Compound, Symmetry, System, Theory, Remark, Result
YSc₂InN₄, "P2/m, #10", "neutral N vacancy (VN) (next to 2 In, 3 Sc and 1 Y), pure-element reservoirs, 32-atom supercell", PET-OMat-S (machine-learned potential), -, formation energy 2.1 eV
D019 WIr₃, -, "(101̄0)-oriented surface, 19.0 Å thick film", DFT-PBEsol, doubtful, density of states within about 0.2 eV of the Fermi level 0.658 states/eV per atom
NbCo₄Au, "F4̄3m, #216", "neutral Nb-on-Au antisite (NbAu), pure-element reservoirs, 24-atom supercell", DFT-PBEsol, -, formation energy -0.6 eV
Sr2Zn2GeSn, P-6m2, "Al substituting for Ge, 1 in 4", DFT-HSE06, -, density of states within about 0.4 eV of the Fermi level 0.219 states/eV per atom
lead(IV) oxide, "Pnma, #62", "(100)-oriented surface, 8.1 Å thick film", DFT-r2SCAN, -, electron affinity 7.0 eV
Ga₂NAs, "Pm, #6", "neutral As vacancy (VAs) (site 3 of 3), pure-element reservoirs, 24-atom supercell", DFT-HSE06, doubtful: it includes the strain energy of another functional's geometry, formation energy 1.8 eV
Ti₆C₅, "C2/m, #12", -, DFT-r2SCAN, -, density of states within about 0.4 eV of the Fermi level 0.281 states/eV per atom
LaPt2PdSi2, P-3m1, -, PBEsol+DMFT, -, theoretical band gap 0.0 eV